First-principles data

When the Ti-P pair (Ti on Al's site and P on Al's site) in cubic Al [Fm-3m] (supercell with 108 lattice sites) is calculated with RPBE on rescaled r2SCAN geometries (remark: the same calculation in r2SCAN missed its lab check on indium's pairs in Cu and Ag; takes r2SCAN's k-mesh correction, which is too large for this functional), the binding energy (of the most stable configuration found, positive if they attract) is 0.152 eV. When the reaction [C5H9O2]* + MoCl5 → Cl* + [C5H9O2]MoCl4 at a full inhibitor layer of pivalic acid (bound by tBuCOOH + OH* → C5H9O2* + H2O; 2.8 per nm²), less one molecule per cell, on amorphous SiO2 film surface with an areal OH density of 4.1/nm² (1.45 nm² of surface per supercell) is calculated with rev-vdW-DF2//r2SCAN+rVV10 (remark: not checked against measurements; one patch of a glass that a learned potential made; the slab has a lower form), the reaction energy (from the separated reactants to the adsorbed products) is -0.26 eV and the reaction energy (from the separated reactants to the separated products) is 0.01 eV. We ran PBEsol on polar orthorhombic (Pca21) ZrO2 with Al on 3.12% of the cation sites and Ta on 3.12% of the cation sites (stress-free, one quasi-random Zr30AlTaO64 cell, single domain, axis 1 the long one and 3 along the polarization as counted from fluorite) (remark: not checked against measurements) and found that its elastic constant C11 is 343 GPa, its elastic constant C22 is 369 GPa, its elastic constant C33 is 365 GPa, its elastic constant C23 is 124 GPa, its elastic constant C13 is 104 GPa and its elastic constant C12 is 133 GPa. When the CN adlayer on the Si-terminated NiSi2(111) surface (slab area 1.15 × 10⁻¹⁴ cm² per cell) is calculated with rev-vdW-DF2 (remark: the surface itself rearranges; at best metastable in rev-vdW-DF2; lies above a mixture of thinner and denser layers in rev-vdW-DF2), the work function (9.5 per nm²) is 8.56 eV and the mean Bader charge per adsorbate (9.5 per nm²) is -0.82 e. We ran r2SCAN+rVV10 on Ti(OiPr)4 adsorbed on bare TiN(100) (coverage 0.56 per nm², intact) (remark: this method missed its lab check) and found that its adsorption energy (negative if bound) is -4.38 eV. We ran optB88-vdW//rev-vdW-DF2 on the decomposition step of surface-bound cyclic CH2CH2CH2CH2CH2CH to cyclic CH2CH2CH2CH2CHCH plus adsorbed H on W(110) (remark: not checked against measurements) and found that its reaction energy (each species adsorbed separately) is -0.68 eV. We ran optB88-vdW//rev-vdW-DF2 on the reaction Ru(acac)2(CO)2* → Ru(CH3C(O)CHC(CH2)O)(acac)(CO)2* + H* on Ru(0001) precovered with 15.7 Si per nm² (1.59 nm² cell, acac: acetylacetonate) (remark: this method puts whole depositions too far uphill; an adsorbed state may be short-lived; the search may have missed a lower arrangement of the layer) and found that its reaction energy (each species adsorbed separately) is -2.11 eV. When an ordered monolayer of the alkyne C10H18 (Ge-H* + R-C≡CH → Ge-CH=CHR*, R = octyl) on Ge(100)-(2×1), with one H on each dimer atom (3.13 molecules per nm², 1 per cell) is calculated with rev-vdW-DF2 (remark: this kind of calculation missed its lab check; such changes were mostly too negative), the change in work function on coating (the step in the vacuum level, with no band bending) is -0.77 eV. We ran r2SCAN on Mn at the Ir(111)/α-quartz SiO2(0001) coincidence interface with O-terminated SiO2 (substituting for Ir 3.2 Å from the interface plane, one solute atom per 0.83 nm², matched at 13:4 surface cells, rotated by 13.9°, SiO2 strained by -0.4% and -0.4%) (remark: not checked against measurements; an idealized interface, with no sites tried inside the SiO2; the partner has distorted; a lower, rearranged form isn't counted) and found that its segregation energy from a substitutional site in bulk Ir (negative if bound) is -0.49 eV. We ran r2SCAN-D4//ωB97X-D3(BJ) on the gas-phase dissociative electron attachment e⁻ + SiMe(NH2)3 → Si(NH2)3⁻ + CH3 (remark: not checked against measurements) and found that its thermochemical threshold energy at 0 K is 3.12 eV. We ran harmonic transition-state theory on RPBE//rev-vdW-DF2 on the reaction MoOCl4* → MoOCl3* + Cl* on Si-terminated tetragonal MoSi2(112) precovered with 12.1 O per nm² (1.24 nm² cell) (remark: the layer has a lower arrangement that the search missed; the surface itself rearranges; may include a further rebuilding of the surface; any barrier to entering the layer is left out) and found that its log10 of the reaction probability per collision from the gas (300 °C, if the layer doesn't block it) is -0.5. When an O vacancy holding one H in amorphous In-Ga oxide (In:Ga = 2:1) (one H–Ga bond (1.58 Å) and one H–In bond (2.44 Å), first O neighbour of H at 2.70 Å, defect in the +1 charge state) is calculated with r2SCAN (remark: a learned potential made the glass; this method's wavenumbers just missed their lab check), the highest harmonic wavenumber of H is 1752 cm-1 and the Bader charge of H is -0.43 e.